Computed values

DFT (PBEsol) gives Hg4SSe2Te (R3m) a compression modulus of 50 GPa.
DFT (PBEsol) gives AgC2N3 (#62) (uniaxial strain ∥ [001]: -3%, transverse dimensions constant) an E(ε) − E(0) of 0.576 meV/atom and a tension-positive uniaxial stress of -0.391 GPa.